DFT results

With ωB97M-V/SMD//B3LYP-D4, we obtain for the first transition state in the aqueous cleavage of the Si-O bond of Si(CH2SiH3)(OH)2-OSiH3 (a cluster model of a low-k film or a silane's monolayer) by F⁻ (3 further explicit waters, etchant at 1 mol/L, associative path; at this point: Si-F forms) a Wiberg bond order (WBO) of the silicon–oxygen bond to the leaving group of 0.60, an IAO charge on the central Si atom of 1.80 e, an IAO charge on the leaving O of -1.04 e and a bond order (Wiberg) of the nascent Si–F bond of 0.23.
With HISS, we obtain for a vacant Si site (VSi) in alpha-quartz SiO2 (total spin moment of 0 μB in the -2 charge state and 1 μB in the -3 charge state) (remark: a lower electronic state was found; an unsure charge correction; such values missed their lab check) a reorganization energy in charge state -2, from the optimized geometry of charge state -3 of 4.34 eV.
With DD-r2SCAN, we obtain for S substituting for O (SO) in monoclinic HfO2 (space group P2_1/c) (on O bonded to 3 Hf at 2.08 Å on average, magnetization 0 μB per cell at charge +2 and 1 μB per cell at charge +1) (remark: it has rearranged away from the named sites; a lower electronic state was found; one charge is never the lowest (negative U); the host also self-traps holes; such barriers missed their lab check, and real ones can be far lower) a height of the crossing point above the initial-state minimum in the configuration coordinate diagram, hole capture at q = +1 of 0.03 eV and an Eb (Marcus), hole capture, q = +1 of 0.02 eV.
With B2GP-PLYP-D3(BJ)//ωB97X-D3(BJ), we obtain for the gas-phase dissociation SnCl3(NEtMe) → SnCl2(NEtMe) + Cl (remark: not checked against measurements) a 0 K bond dissociation energy of 3.22 eV.
Calculations on In substituting for Si (InSi) in zinc-blende Ge0.5Si0.5 (chemical potentials referenced to the elemental phases) with DFT-HSE06 (remark: not checked against measurements) yield a formation energy ΔEf with the Fermi level at the center of the bandgap of 0.87 eV, a most stable charge state with the Fermi level at midgap of -1 e, a formation energy (charge 0, Fermi level at VBM) of 1.20 eV and a formation energy (charge -1, Fermi level at VBM) of 1.42 eV.
With ωB97M-V/SMD//B3LYP-D4 with 12 explicit outer waters, we obtain for the aqueous half-reaction [VF3(H2O)3] + e⁻ ⇌ [VF3(H2O)3]⁻ (remark: the method's mean absolute error on like measurements is 0.19 V) a standard reduction potential on the SHE scale of -0.67 V.
With DFT-HSE06, we obtain for a strontium–oxygen divacancy (VSr–VO) in antiferrodistortive TiSrO3 (charge +1, spin 1/2, on the O site with 4 Sr and 2 Ti at a mean 2.49 Å, about C1 symmetry, nucleus: Sr with 12 O at 2.64 to 2.96 Å, 2.94 Å from the atom with the most spin) (remark: this charge is never the stable one; some of the distortion may be the host's own; the isotropic part lacks core polarization) a smallest-magnitude principal value of the ⁸⁷Sr hyperfine tensor of 2.04 MHz, a ⁸⁷Sr A-tensor principal component (second largest in magnitude) of 2.16 MHz and a ⁸⁷Sr hyperfine principal component Azz (largest in magnitude) of 2.59 MHz.
With optB88-vdW//r2SCAN+rVV10, we obtain for the reaction N-H* + SiH3Cl → N-SiH3* + HCl on a-Si3N4 surface bearing 4.3 NH2 groups and 4.3 NH groups per nm² (A = 1.16 nm² per cell) (remark: r2SCAN+rVV10 missed its lab check on barriers; its edge-sharing tetrahedra may be unusually reactive; one patch of a glass that a learned potential made; the slab has a lower form) a surface reaction barrier starting from the adsorbed state of 0.67 eV and a transition-state energy relative to the separated reactants of -0.22 eV.
Calculations on a Zn atom (bonded to 4 O; 2.97 Å from the defect) at interstitial H (charge -1; as H on metal; nearest metals Zn at 1.6 Å, Ga at 2.0 Å, Zn at 3.0 Å, Zn at 3.1 Å and In at 3.2 Å) in amorphous InGaZnO4 of low density (5.53 g/cm³) with DFT-r2SCAN (remark: not checked against measurements; a learned potential made the glass; usually not the lowest form at this charge; without the cell's charged background, about 0.2 eV higher per unit of positive charge; with the core hole its sign may differ) yield an initial-state Zn 1s core-level binding energy shift relative to the Zn average in the defect-free film of -0.30 eV and a defect-induced initial-state shift in the Zn 1s binding energy of the same atom of 0.01 eV.
Calculations on the aqueous [Al(HSO4)(H2O)5]²⁺ ion (octahedral, singlet, ligand bound by 1 sulfuryl O, protonated at sulfuryl O; ligand, in any protonation state: sulfate) with ωB97M-V/SMD//B3LYP-D4 with no outer waters yield an IAO partial charge of Al of 1.54 e, an intrinsic atomic orbital charge on the hydrogen sulfate ligand of -0.67 e, an average H2O ligand charge (IAO) of 0.22 e and a maximum hydrogen IAO charge of 0.462 e.
Calculations on Hf on Cd's site in wurtzite CdSe (space group P63mc) with r2SCAN+rVV10 with HSE06 band edges (remark: a further charge may be stable) yield a most positive stable charge state of 2 e and a q_min (lowest stable charge state) of 0.00 e.
Calculations on the isolated neutral P–W diatomic system (lowest electronic state found, positive when W carries the partial positive charge) with scalar-relativistic r2SCAN yield a dipole moment at R = 0.25 Å of 1.47 D, a dipole moment at R = 0.3 Å of -0.07 D, a dipole moment at R = 0.35 Å of -1.33 D, a dipole moment at R = 0.4 Å of -2.15 D, a dipole moment at R = 0.45 Å of 0.47 D and a dipole moment at R = 0.5 Å of 0.83 D.
Calculations on the isolated neutral In–Au diatomic system (lowest electronic state found, relative to the separated-atom limit) with scalar-relativistic PBE0 (remark: not checked against measurements) yield an interaction energy at a separation of 1.5 Å of 36.07 eV, an interaction energy at a separation of 1.6 Å of 22.28 eV, an interaction energy at a separation of 1.8 Å of 7.285 eV, an interaction energy at a separation of 2 Å of 0.876 eV, an interaction energy at a separation of 2.2 Å of -1.750 eV and an interaction energy at a separation of 2.4 Å of -2.700 eV.
With DFT-r2SCAN, we obtain for a 2D In2S3 monolayer of the α-In2Se3 structure type (uniform polarization reversal at fixed lattice) (remark: not checked against measurements) a switching barrier of 40.50 meV per 5-atom cell.
Calculations on the initial uptake of bis(ethylbenzene)molybdenum after the inhibitor butanal (100 Pa; a full layer wherever it stays) on bare TiN(100) vs. a-SiO2, σ(OH) = 4.1 nm⁻² (precursor gas at 10 Pa) with transition-state theory on optB88-vdW//r2SCAN+rVV10 (no better than guessing on published processes) (remark: r2SCAN+rVV10 missed its lab check on sticking probabilities; first steps on ideal surfaces, not a film's selectivity; one patch of a glass that a learned potential made; the limits are for a further step that takes 1 s or no time; the slab has a lower form; this approach missed its lab check on selectivity; uptake on SiO2 is rough; uptake on TiN(100) is rough) yield a lower bound on log₁₀(r_TiN(100)/r_SiO2) at 150 °C of -51.1, a lower bound on log₁₀(r_TiN(100)/r_SiO2) at 250 °C of -40.4, a lower bound on log₁₀(r_TiN(100)/r_SiO2) at 350 °C of -33.9, a log10 of the TiN(100)/SiO2 uptake rate ratio, upper limit, at 150 °C of -48.0, a log10 of the TiN(100)/SiO2 uptake rate ratio, upper limit, at 250 °C of -36.1 and a log10 of the TiN(100)/SiO2 uptake rate ratio, upper limit, at 350 °C of -28.1.
Calculations on the perovskite polymorph of CaTiO3 (epitaxial (001) film, misfit strain -3%, Pm symmetry) with r2SCAN+rVV10 (remark: not checked against measurements) yield an O character of the VBM of 0.94, a Ti character of the VBM of 0.05 and a Ti-projected weight of the conduction band edge of 0.94.